Computed values

[r2SCAN+rVV10] one NO molecule on free-standing monolayer h-BN with a six-atom hole (one ring) whose 6 rim atoms each carry one H, at the transition state for passing through (remark: the molecule can also react with the sheet): N-O bond length in the molecule = 1.163 Å, pore expansion (mean in-plane displacement of the nearest atoms away from the guest) = 0.13 Å, largest shift in position of a sheet atom = 1.39 Å, sheet deformation energy = 0.64 eV, total m_spin = 1 μB